At the DFT-PBEsol level, a 5-atom iridium cluster supported on hydroxylated α-Al$_{2}$O$_{3}$(0001) bearing 15.3 bridging OH per square nanometre (lowest total energy among the structures sampled, no cluster-surface reaction) (remark: the same calculation in r2SCAN+rVV10 missed its lab check; the intact adatom is only metastable) shows an island binding energy per atom with respect to well-separated adatoms (> 0 if bound) of 3.15 eV and a ΔE for detaching one adatom to infinite separation on the surface of 3.75 eV.
At the rev-vdW-DF2 level, Mn_3 cluster supported on a WS$_{2}$ monolayer (lowest total energy among the structures sampled, no cluster-surface reaction) (remark: the same calculation in r2SCAN+rVV10 missed its lab check; its magnetic state differs between methods) shows an island binding energy per atom with respect to well-separated adatoms (> 0 if bound) of 0.84 eV.